elementary step CHCN* → CHC* + N* on the Al/Cu-terminated θ-CuAl2(101) surface
functional: harmonic transition-state theory on rev-vdW-DF2
remark: this method missed its lab check on barriers; the surface itself rearranges
log10 of the forward rate constant in s⁻¹ at 200 °C: 0.8
log10 of the forward rate constant in s⁻¹ at 300 °C: 2.9
log10 of the forward rate constant in s⁻¹ at 400 °C: 4.4
log10 of the site-normalized backward rate constant in s⁻¹ at unit coverages, 300 °C: 2.6

F/W(100) with 5.0 F atoms nm⁻² adsorbed on the originally clean surface, removal of one surface atom as WF4(g), 0.80 nm² cell
functional: r²SCAN+rVV10
remark: not checked against measurements; an upper bound; r2SCAN+rVV10's magnetism here may be an artefact
energy of removal at the most favourable site found, using surface ligands where any are needed: 8.64 eV